Computed values

[r2SCAN+rVV10] Hf3Nb2O10 [I4/mmm, no. 139], (001) biaxial strain, ε = +2.4% (remark: doubtful: the average over energy may be far from the value at the Fermi level itself, and can even change the other way): density of states within about 0.4 eV of the Fermi energy = 0.511 states/eV per atom
[DFT (LDA)] Ti6TaVC4 [Cm, no. 8], at 6 GPa: density of states within about 0.4 eV of the Fermi energy = 0.644 states/eV per atom
[MS2] TaC [P63mc, no. 186]: density of states within about 0.4 eV of the Fermi energy = 0.406 states/eV per atom
[DFT-PBE] HfCo6Ge6 [P6/mmm], +2.4% biaxial strain in the (0001) plane, other dimensions held: density of states within about 0.4 eV of the Fermi energy = 0.729 states/eV per atom
[revTPSS] Pd3P [Pnma]: density of states within about 0.4 eV of the Fermi energy = 0.384 states/eV per atom
[DFT-PBEsol] CoNiSi4 [C2/m], -2.4% biaxial strain in the (001) plane: density of states within about 0.4 eV of the Fermi energy = 0.172 states/eV per atom, strain energy E_s = 13.45 meV per atom, half-trace of the in-plane stress tensor (compression negative) = -7.399 GPa
[DFT (LDA)] Ti3VO8 [Cm, no. 8]: density of states within about 0.4 eV of the Fermi energy = 0.249 states/eV per atom, spin polarisation near the Fermi level = 79.08 %, maximum spin magnetic moment on a single atom = 0.860 Bohr magnetons
[DFT (LDA)] Th2As2SeS [P21/m, no. 11], at 3 GPa: density of states within about 0.4 eV of the Fermi energy = 0.383 states/eV per atom